Calculated properties

an As vacancy near the interface of Al2O3 on As-terminated In0.5Ga0.5As(001), 6.8 Å into the In0.5Ga0.5As from interface 1, the upper As-terminated (001) face of In0.5Ga0.5As against Al2O3, at a site bonded to 2 Ga + 2 In by HSE (remark: one site in one model; one charge is only metastable; includes a wider rearrangement of the stack; this method missed its lab check) -> transition level above valence band of In0.5Ga0.5As (-1/-2) 1.10 eV, transition level below conduction band of In0.5Ga0.5As (-1/-2) -0.58 eV, transition level above valence band of amorphous Al2O3 (-1/-2) 5.16 eV, transition level below conduction band of amorphous Al2O3 (-1/-2) 0.28 eV